| compound | symmetry | method | GH [GPa] | Hill-averaged Young's modulus [GPa] | VRH Poisson's ratio | longitudinal sound velocity vl (polycrystalline) [km/s] | transverse acoustic velocity vT in polycrystalline form [km/s] | Debye temperature (elastic) [K] |
|---|---|---|---|---|---|---|---|---|
| ordered Hf0.75Zr0.25N | Imm2 | MACE-MPA-0 (machine-learned potential) | 149.8 | 376.9 | 0.258 | 6.187 | 3.532 | 513.2 |